SrPb3 [Pm-3m]
functional: SevenNet-0 (machine-learned potential)
formation enthalpy: -0.4 eV atom⁻¹

Sn4Ag3Au [P2/m]
functional: RPBE
formation enthalpy: 0.0 eV atom⁻¹

CdMgGe2O4 [Pm]
functional: DFT (PBE)
formation enthalpy: -1.4 eV atom⁻¹

Nb3C2 [P63/mmc]
functional: DFT (r2SCAN)
formation enthalpy: -0.5 eV atom⁻¹

SnGeSi3 [R3m]
functional: DFT (r2SCAN)
formation enthalpy: 0.1 eV atom⁻¹

SnSi3CGe3 [Cm]
functional: DFT (PBE)
formation enthalpy: 0.2 eV atom⁻¹

Zr2CS MAX phase [P6_3/mmc]
functional: DFT (LDA)
remark: doubtful: it includes the strain energy of another functional's geometry
formation enthalpy: -1.5 eV atom⁻¹

GeSb2Se4 [I-4m2]
functional: RPBE
remark: doubtful: it includes the strain energy of another functional's geometry
formation enthalpy: -0.1 eV atom⁻¹

ordered Si0.5Sn0.5 [P6_3mc]
functional: revPBE
formation enthalpy: 0.2 eV atom⁻¹

ReSnS4 [P-6m2]
functional: PET-OMat-S (machine-learned potential)
remark: doubtful: it includes the strain energy of another functional's geometry
formation enthalpy: -0.1 eV atom⁻¹

Ta2CuLiO6 [R3]
functional: SevenNet-l3i5 (machine-learned potential)
formation enthalpy: -2.4 eV atom⁻¹

SbTaC2 [P3m1]
functional: MACE-MPA-0 (machine-learned potential)
remark: doubtful: it includes the strain energy of another functional's geometry
formation enthalpy: 0.6 eV atom⁻¹

ordered PtS1.4Se0.6 [P3m1], P3m1 ordered phase, 30% dissimilar pairs
functional: r2SCAN+rVV10
remark: doubtful: it includes the strain energy of another functional's geometry
formation enthalpy: -0.5 eV atom⁻¹

NaLaIrO4 [I4mm]
functional: DFT (PBE)
formation enthalpy: -1.8 eV atom⁻¹

AgLaSTe [P2_1/c]
functional: DFT (PBE)
formation enthalpy: -1.3 eV atom⁻¹

WVTi3C5 [R3m]
functional: DFT (PBEsol)
remark: doubtful: it includes the strain energy of another functional's geometry
formation enthalpy: -0.6 eV atom⁻¹

Pb2NiMnY2 [P-4m2]
functional: RPBE
formation enthalpy: -0.3 eV atom⁻¹

Al4VHgSe8 [F-43m]
functional: PET-OMat-S (machine-learned potential)
formation enthalpy: -0.6 eV atom⁻¹

Cu2ZnO3 [P4/nmm]
functional: rev-vdW-DF2
formation enthalpy: -0.7 eV atom⁻¹

NbTaInYO8 [P2]
functional: DFT (PBEsol)
formation enthalpy: -2.8 eV atom⁻¹

zincblende MgTe
functional: PET-OMat-S (machine-learned potential)
formation enthalpy: -0.9 eV atom⁻¹
experiment: MgTe (wurtzite, P63mc): formation enthalpy -209.3 kJ/mol, or -1.085 eV/atom (298 K)

ordered In0.5Al0.5Sb [R3m]
functional: r2SCAN+D3(BJ)
remark: doubtful: it includes the strain energy of another functional's geometry
formation enthalpy: -0.2 eV atom⁻¹

CuNi3Co4 [Pmmm]
functional: WC
remark: doubtful: it includes the strain energy of another functional's geometry
formation enthalpy: 0.1 eV atom⁻¹

VS2 [P-3m1]
functional: PBE+D3(BJ)
formation enthalpy: -1.0 eV atom⁻¹

Sr4MgTi3O10 [I4/mmm]
functional: DFT (PBEsol)
formation enthalpy: -2.9 eV atom⁻¹

NbScP2Cl2 [Pm]
functional: vdW-DF-C09
formation enthalpy: -1.2 eV atom⁻¹

Cr3CN2 [Immm]
functional: SCAN
remark: doubtful: it includes the strain energy of another functional's geometry
formation enthalpy: -0.4 eV atom⁻¹

MoTiC [R3m]
functional: SevenNet-0 (machine-learned potential)
formation enthalpy: -0.5 eV atom⁻¹

ordered Ga0.5Al0.5Sb [Pmc2_1]
functional: DFT (PBE)
formation enthalpy: -0.1 eV atom⁻¹

Nb2TiSnS8 [P3m1]
functional: r2SCAN+D3(BJ)-ATM
formation enthalpy: -1.1 eV atom⁻¹

PtMnFe6 [P4/mmm]
functional: PET-OMat-S (machine-learned potential)
formation enthalpy: 0.0 eV atom⁻¹

ordered RuGe0.25Si0.75 [R3]
functional: DFT (LDA)
formation enthalpy: -0.6 eV atom⁻¹